Task: estimate the DFT (PBEsol) result for a neutral C interstitial in C4 Fe1 K2 O4 (Fddd) (vs. pure elements, 44 atoms/cell).
Answer: defect formation energy 2.50 eV

Task: estimate the MACE-MPA-0 (machine-learned potential) result for a neutral Sc monovacancy (next to 4 Cu and 4 Zn) in Cu2 Sc3 Zn1 (P-3m1) (vs. pure elements, 36 atoms/cell).
Answer: defect formation energy 1.97 eV

Task: estimate the DFT (PBEsol) result for neutral Rh on the Al site in Al3 Hf3 Pd1 Rh2 (P31m) (vs. pure elements, 27 atoms/cell).
Answer: defect formation energy 0.51 eV

Task: estimate the r2SCAN meta-GGA result for a neutral Pt vacancy (site 2 of 6) in Pt3Ag2 (P1) (30-atom cell, Pt-rich).
Answer: defect formation energy 1.23 eV